formula & symmetry & method & result \\
\hline
Hf6N2Te & C2221 & r2SCAN meta-GGA & mean specific surface energy of the Wulff polyhedron 0.81 J/m^2; Wulff area ratio A$_{hkl}$/A$_{total}$ for the dominant form 71 %; ECS flatness 4.47; elongation of the equilibrium crystal habit 1.02; particle sphericity from the Wulff construction 0.64; ΔE$_f$ (5 nm particle) -0.865 eV per atom \\
Nd$_{11}$As$_{12}$Se$_{11}$ & Pm & r2SCAN meta-GGA & mean specific surface energy of the Wulff polyhedron 0.45 J/m^2; Wulff area ratio A$_{hkl}$/A$_{total}$ for the dominant form 57 %; ECS flatness 2.82; elongation of the equilibrium crystal habit 1.01; particle sphericity from the Wulff construction 0.73; ΔE$_f$ (5 nm particle) -1.504 eV per atom \\
BaTb$_2$O$_4$ & C2/m & r2SCAN meta-GGA & mean specific surface energy of the Wulff polyhedron 0.87 J/m^2; Wulff area ratio A$_{hkl}$/A$_{total}$ for the dominant form 49 %; ECS flatness 2.04; elongation of the equilibrium crystal habit 1.03; particle sphericity from the Wulff construction 0.82; ΔE$_f$ (5 nm particle) -3.432 eV per atom \\
Sc$_{35}$GeN$_{31}$ & P4mm & r2SCAN meta-GGA & mean specific surface energy of the Wulff polyhedron 0.97 J/m^2; Wulff area ratio A$_{hkl}$/A$_{total}$ for the dominant form 50 %; ECS flatness 2.03; elongation of the equilibrium crystal habit 1; particle sphericity from the Wulff construction 0.76; ΔE$_f$ (5 nm particle) -1.900 eV per atom \\
LaY$_2$Ni$_2$CuSi$_5$S & Pmmn & r2SCAN meta-GGA & mean specific surface energy of the Wulff polyhedron 0.69 J/m^2; Wulff area ratio A$_{hkl}$/A$_{total}$ for the dominant form 64 %; ECS flatness 3.42; elongation of the equilibrium crystal habit 1.04; particle sphericity from the Wulff construction 0.71; ΔE$_f$ (5 nm particle) -0.871 eV per atom \\
Cs2HfO3 & Cmcm & r2SCAN meta-GGA & mean specific surface energy of the Wulff polyhedron 0.41 J/m^2; Wulff area ratio A$_{hkl}$/A$_{total}$ for the dominant form 46 %; ECS flatness 1.04; elongation of the equilibrium crystal habit 1.85; particle sphericity from the Wulff construction 0.89; ΔE$_f$ (5 nm particle) -2.622 eV per atom \\
Ni2TiO4 & Fd-3m & r2SCAN+U & mean specific surface energy of the Wulff polyhedron 1.67 J/m^2; ECS flatness 1; elongation of the equilibrium crystal habit 1; particle sphericity from the Wulff construction 0.96; ΔE$_f$ (5 nm particle) -1.986 eV per atom \\
K2Ga7Te & R-3m & r2SCAN+rVV10 & mean specific surface energy of the Wulff polyhedron 0.27 J/m^2; Wulff area ratio A$_{hkl}$/A$_{total}$ for the dominant form 59 %; ECS flatness 2.62; elongation of the equilibrium crystal habit 1; particle sphericity from the Wulff construction 0.75; ΔE$_f$ (5 nm particle) -0.239 eV per atom \\